Simulation summary

monoclinic Bi2SSb2SeTe4 [Cm, #8] | HSE06+D3(BJ) | theoretical bandgap energy: 0.82 eV
tetragonal BaMo2O8Pb [I-4, #82] | HSE06 | theoretical bandgap energy: 4.44 eV
rhombohedral Be6CdS7 [R3m, #160] | HSE06 | theoretical bandgap energy: 2.60 eV
orthorhombic Cu2KO2Rb [Amm2, #38] | HSE12s | theoretical bandgap energy: 2.67 eV
BeHgZn2S4 [R3m] | HSE06 | theoretical bandgap energy: 2.01 eV
tetragonal CdGaZr4 [I422, #97], -1% [110] uniaxial strain | HSEsol+SOC | theoretical bandgap energy: 0.00 eV
triclinic AlGaPd2Te8 [P-1, #2] | PBEsol | theoretical bandgap energy: 0.00 eV
B4As3N [P-43m] | r2SCAN | theoretical bandgap energy: 0.30 eV
rhombohedral N4NbTi2Zr [R3m, #160], in the ZrTi2VN4 lattice | SOGGA | theoretical bandgap energy: 0.00 eV
half-Heusler GeIrNb [F-43m, #216], -1.5% [111] uniaxial strain | r2SCAN50 | theoretical bandgap energy: 3.61 eV
orthorhombic barium disilicide [Pnma, #62] | HSE06 | theoretical bandgap energy: 1.37 eV [observed: band gap = 1.3 eV (orthorhombic, BaSi2 type, 300 K, indirect; one of two listed values)]
CaNi3ZnAl [P2/m], -1.5% uniaxial strain along [100] | BEEF-vdW | theoretical bandgap energy: 0.00 eV
tetragonal Ba2HfS2Te2 [I4/mmm, #139] | HSE06 | theoretical bandgap energy: 0.84 eV
trigonal As2K3Na2Rb [P3m1, #156], -3% [11-20] uniaxial strain | TPSS | theoretical bandgap energy: 0.22 eV
orthorhombic AsB3N2 [C222, #21] | revTPSS | theoretical bandgap energy: 0.44 eV
trigonal In3P2Sb [P3m1, #156], in the In3P2As lattice | r2SCAN+rVV10+SOC | theoretical bandgap energy: 0.00 eV